| compound | space group | system | theory | remark | result |
|---|---|---|---|---|---|
| reaction in water with reactants H3PO4 and SiF(OH)2(OSiH3) and products SiF(OH)2(OP(O)(OH)2) and SiH3(OH) | - | undissociated molecules at 1 mol/L in pure water, no explicit solvent | ωB97M-V/C-PCM//B3LYP-D4 | checked against only a few measurements | Gibbs energy of reaction at 25 °C 18.8 kJ/mol |
| inward diffusion of O at the Ni/Si-terminated NiSi(111) surface | - | axes b < a < c, 1.3 O atoms/nm², from its most stable site on the surface to that up to 2.15 Å deep | BEEF-vdW + harmonic transition-state theory on rescaled rev-vdW-DF2 geometries and vibrations | not checked against measurements; rough, as the saddle is mainly a motion of other atoms; the saddle leads to a state with a displaced host atom | log10 of the rate constant in s⁻¹ (200 °C) -26.1; log10 of the rate constant in s⁻¹ (300 °C) -19.3; log10 of the rate constant in s⁻¹ (400 °C) -14.5 |
| pristine TiN(100) | - | reaction MoO2Cl2 → MoO2Cl* + Cl* at a full inhibitor layer of aniline (bound by aniline → C6H6N* + ½ H2; 4.5 per nm²), less one molecule per cell,, 1.78 nm² cell | r2SCAN+rVV10 | - | Bader charge of the reacting Ti atom at the transition state 1.82 e; Bader charge of the reacting Mo atom at the transition state 1.98 e; Bader charge of the reacting Cl atom at the transition state -0.65 e |
| the gas-phase dissociative ionization e⁻ + IrFCl2 → IrCl2⁺ + F + 2 e⁻ | - | - | ωB97M-V//ωB97X-D3(BJ) | not checked against measurements | thermochemical threshold energy at 0 K 13.20 eV |
| amorphous oxide of In and Ga in the atomic ratio 3:1 | - | O atom (bonded to 3 In and 1 Ga; 3.22 Å from the defect) at interstitial H (charge -1; as H on metal; nearest metals In at 1.8 Å, In at 2.0 Å, Ga at 2.8 Å, In at 3.0 Å and Ga at 3.1 Å) | r2SCAN meta-GGA | such values missed their lab check; a learned potential made the glass; usually not the lowest form at this charge | quadrupole coupling C_Q of ¹⁷O 1.64 MHz; field-gradient asymmetry η 0.40 |
| Mn–W pair (neutral atoms, isolated) | - | lowest electronic state found, relative to the separate atoms | scalar-relativistic Hartree-Fock | not checked against measurements | interaction energy (0.7 Å apart) 682.1 eV; interaction energy (0.8 Å apart) 381.0 eV; interaction energy (0.9 Å apart) 220.1 eV |
| a-InGaZnO (In:Ga:Zn = 1:4:1) | - | O atom (neighbours Ga at 1.91 Å (which has 5 O), Ga at 1.98 Å (6 O), In at 2.13 Å (5 O); 2.95 Å from the defect) at an O vacancy holding one H (charge -1; as H on metal; the missing O was bonded to 3 Ga; nearest metals Ga at 1.8 Å, Ga at 2.2 Å, Ga at 2.4 Å, Ga at 2.8 Å and Zn at 3.2 Å) | r2SCAN meta-GGA | such values missed their lab check; a learned potential made the glass; it may ionize in a larger cell; metals trap two of the electrons, and in HSE06 such forms are almost never as stable as charge +1 | quadrupole coupling C_Q of ¹⁷O 4.61 MHz; field-gradient asymmetry η 0.35 |
| am-Ga2O3 | - | O atom (bonded to 3 Ga; 3.32 Å from the defect) at interstitial H (charge -1; as a hydroxyl; nearest metals Ga at 2.4 Å, Ga at 2.7 Å, Ga at 3.6 Å, Ga at 3.7 Å and Ga at 3.7 Å) | HSE06 on r2SCAN geometries | such values missed their lab check; a learned potential made the glass; metals trap two of the electrons, and in HSE06 such forms are almost never as stable as charge +1 | quadrupole coupling C_Q of ¹⁷O 5.64 MHz |
| hafnon (HfSiO4) | - | Ge-on-Hf substitution | r2SCAN with HSE06 band edges + a polaron self-interaction correction | the host's gap may be too narrow | transition level above valence band (+1/0) 1.00 eV; transition level below conduction band (+1/0) 6.24 eV |
| aqueous Si(OSiH3)2Cl-OSiH3 + OH⁻ reaction (Si–O cleavage, SiO2 cluster model) | - | 3 further explicit waters, etchant at 1 mol/L, associative path | ωB97M-V/SMD//B3LYP-D4 | this method missed its lab check | Gibbs energy barrier at 25 °C (largest rise from the reactants or any minimum reached first) 59.6 kJ/mol; log10 of the Eyring rate per bond in s⁻¹ (25 °C, 1 mol/L of etchant) 2.4; log10 of the second-order Eyring rate constant per bond in L mol⁻¹ s⁻¹ (25 °C, dilute limit) 2.4 |
| the gas-phase dissociation ZnEt(vinyl) → ZnEt + C2H3 | - | - | CCSD(T)//ωB97X-D3(BJ) | not checked against measurements | bond dissociation energy at 0 K 3.52 eV |
| fluorinated (-111)-oriented slab of monoclinic HfO2 with 18.3 × 10¹⁴ fluorine atoms per cm² | - | reaction Hf* + F* + HBr(g) → HfBr* + HF(g) at a top Hf atom (originally bonded to already come out onto the surface, 6.3 Å from its site, and has 6 F), in a rebuilt form of the surface, 1.31 nm² cell | RPBE//r2SCAN+rVV10 | not checked against measurements; the surface has many rebuilt forms, and lower ones may exist; the surface is metastable, as it has a lower form | reaction energy of the ligand's uptake -0.04 eV |
| amorphous In-Ga-Zn oxide (In:Ga:Zn = 10:1:1) | - | O atom (neighbours In at 2.11 Å (which has 4 O), In at 2.19 Å (6 O), In at 2.20 Å (5 O); 3.16 Å from the defect) at an O vacancy holding one H (charge -1; as H on metal; the missing O was bonded to 3 In; nearest metals In at 2.1 Å, In at 2.2 Å, In at 2.4 Å, Ga at 2.9 Å and In at 3.5 Å) | r2SCAN meta-GGA | such values missed their lab check; a learned potential made the glass; it may ionize in a larger cell; metals trap two of the electrons, and in HSE06 such forms are almost never as stable as charge +1; includes a lasting rearrangement of the glass | quadrupole coupling C_Q of ¹⁷O 3.64 MHz; field-gradient asymmetry η 0.20 |
| Mg3Ir | P63cm | r2SCAN structure | r2SCAN meta-GGA | - | mean Fermi velocity 7.03 ×10⁵ m/s |
| hexagonal La2O3 | P-3m1 | Al on La's site next to F on O's site, in its lowest form at each charge | HSE06 hybrid DFT | the supercell may bias an open shell's anisotropy; unreliable, as a carrier is only weakly bound; not checked against measurements | slope of the formation energy with tensile biaxial strain in the (001) plane (charge 0) 149 meV/%; slope of the formation energy with tensile strain under uniaxial stress along [100] (charge 0, minimum over orientations) -4 meV/%; slope of the formation energy with tensile strain under uniaxial stress along [100] (charge 0, maximum over orientations) 50 meV/% |
| reaction Al(EtCp)(CH3)2* → Al(EtCp)(CH3)* + CH3* on Al/Ni-terminated NiAl(110) | - | - | r2SCAN+rVV10//rev-vdW-DF2 | this method puts whole depositions too far uphill | reaction energy (each species adsorbed separately) 0.04 eV |
| LuSi | Cmcm | Lu-on-Si antisite defect | PBEsol + dilute-defect thermodynamics with r2SCAN vibrations | not checked against measurements | log10 of the equilibrium concentration per lattice site at 400 °C (stoichiometric crystal) -32.2; log10 of the equilibrium concentration per lattice site at 400 °C (0.2 at.% excess Lu) -4.5; log10 of the equilibrium concentration per lattice site at 400 °C (0.2 at.% excess Si) -46.8 |
| interstitial hydrogen in amorphous indium gallium zinc oxide (In:Ga:Zn = 1:3:6) | - | charge +1, as a hydroxyl whose O is bonded to Ga at 1.96 Å, Zn at 2.00 Å, with the next O 1.94 Å from H | r2SCAN meta-GGA | a learned potential made the glass; this method's wavenumbers just missed their lab check | harmonic O-H stretch wavenumber 3528 cm-1; O-H bond length 0.976 Å; Bader charge of H 0.59 e |
| orthorhombic antipolar Hf0.5Zr0.5O2 (space group No. 61, Pbca) containing aluminum on 3.12% and tantalum on 3.12% of its cation sites | - | stress-free, one quasi-random Hf15Zr15AlTaO64 cell | HSE06 on r2SCAN+rVV10 geometries | not checked against measurements | energy relative to the polar Pca21 phase -3.0 meV per formula unit |
| scission of surface-bound Mo(CH2CHCH2)(CO) into surface-bound Mo(CO) and CH2CHCH2 on Mo(110) | - | - | RPBE//rev-vdW-DF2 | - | activation barrier from the adsorbed reactant 0.76 eV |
| dissociation of adsorbed CH3C(CH)CH2 into CH3C(C)CH2* and H* on Al-terminated Al3Ta(110) | - | - | harmonic transition-state theory on RPBE//rev-vdW-DF2 | - | log10 of the forward rate constant in s⁻¹ (200 °C) 4.4; log10 of the forward rate constant in s⁻¹ (300 °C) 5.9; log10 of the forward rate constant in s⁻¹ (400 °C) 7.0; log10 of the backward rate constant in s⁻¹ (300 °C, per site at unit coverages) 10.8 |
| OH/H-terminated Si0.5Ge0.5(100) (OH on Si and H on Ge of each dimer, alternating sides along the row) | - | surface Ge atom (bonded to H, 2 Si and Ge; 1.6 Å below the surface's top heavy atom; one of 2 alike) | PBEsol ΔSCF on r2SCAN+rVV10 geometries | one random arrangement of the alloy; a 3p hole stands in for the 3d one | core-level Ge 3d5/2 binding energy (from the vacuum level, calibrated to one measured line) 33.52 eV; core-level Ge 3d5/2 binding-energy shift (relative to the substrate's own line) 0.15 eV |
| wurtzite AlN | P63mc | interstitial Zn | r2SCAN with HSE06 band edges | a lower state may be missing | zero phonon line (hole capture at charge 0) 3.87 eV; relaxation energy (hole capture at charge 0) 1.03 eV; mean phonon energy (hole capture at charge 0) 72 meV; lower bound on the Huang Rhys factor (hole capture at charge 0) 14.3; classical barrier to nonradiative capture (hole capture at charge 0) 1.95 eV; emission width at 300 K (hole capture at charge 0) 0.68 eV |
| deposition of rhodium on Rh(111) by thermal ALD cycles of Rh(CF3COCHCOCF3)(CO)2/H2 | - | doses: 10 Pa for 2 s then 100 Pa for 10 s, with 5 s purges, hfac: hexafluoroacetylacetonate | a mean-field microkinetic model on rev-vdW-DF2 (worse than guessing on published processes) | this model missed its lab check; the model has no sink for the precursor's carbon, so any that stays limits growth; no growth of Rh, with solid C favoured; that may be false, as this functional puts deposition too far uphill | net Rh growth per cycle (100 °C) 0.013 atoms/nm² |